{"formula": "(0001)-oriented SiO2 in the α-quartz phase with an uncovered, siloxane-bridged surface", "case": "reaction SiH2(NEt2)2 → SiH2(NEt2)* + NEt2* (dissociative adsorption), 1.44 nm² supercell", "xc": "RPBE//r²SCAN+rVV10", "remark": "not checked against measurements", "adsorption energy before reaction (negative if bound) [eV]": 0.37}